Computed values

r2SCAN predicts that the neutral K self-interstitial in K<sub>2</sub>Na<sub>2</sub>SSe in P4mm (24-atom cell, chemical potentials of the pure elements) has a formation energy of 2.21 eV.
PBEsol gives MoRuAl<sub>4</sub> in Cmmm an incompressibility of 158 GPa.
optB88-vdW gives the (110) surface plane of CaSn<sub>2</sub>S<sub>3</sub> in I4/mmm (slab thickness = 11.4 Å) a calculated lowest direct bandgap of 1.462 eV.
r2SCAN+SOC predicts that Zr<sub>12</sub>In<sub>3</sub>Ga in P4/mmm has a density of electronic states g(E) within roughly 0.4 eV on either side of the Fermi level of 0.869 states/eV per atom.
mBEEF gives Hf<sub>2</sub>Nb<sub>3</sub>C<sub>5</sub> in C2/m a density of electronic states g(E) within roughly 0.4 eV on either side of the Fermi level of 0.281 states/eV per atom.
SOGGA predicts that the (001) surface plane of HgPb<sub>2</sub>Br<sub>4</sub> in C2/m (slab thickness = 21.7 Å) (remark: doubtful: it includes the strain energy of another functional's geometry) has a γ<sub>surf</sub> of 0.16 J/m².
r2SCAN gives the neutral Ca self-interstitial in CaMgCu<sub>2</sub>P<sub>2</sub> in P-3m1 (supercell of 24 atoms) a density of electronic states g(E) within roughly 0.4 eV on either side of the Fermi level of 0.235 states/eV per atom.
r2SCAN+D3(BJ) predicts that a Cr atom occupying a Sb lattice site in rhombohedral Sb<sub>2</sub>Te<sub>3</sub> in R-3m (1/14 substitution) has a net spin magnetic moment per cell of 3 Bohr magnetons and a maximum local spin moment of 3.305 Bohr magnetons.
OFR2 gives a Zn atom occupying an Al lattice site in TiAlN<sub>2</sub> in I-42d (1/8 substitution) a density of electronic states g(E) within roughly 0.4 eV on either side of the Fermi level of 0.480 states/eV per atom.
PBEsol predicts that the (100) surface plane of CaPdNiAl<sub>5</sub> in Imm2 (slab thickness = 9.8 Å) has a density of electronic states g(E) within roughly 0.2 eV on either side of the Fermi level of 0.510 states/eV per atom.
HSE06 gives NbVAs<sub>2</sub>Te<sub>2</sub> in C2/c a maximum local spin moment of 2.064 Bohr magnetons.
MS-PBEl predicts that Y substituting for Hf (site 2 of 3) in Hf3TaAl2C2 in P3m1 (1 in 12) has a density of electronic states g(E) within roughly 0.4 eV on either side of the Fermi level of 0.345 states/eV per atom.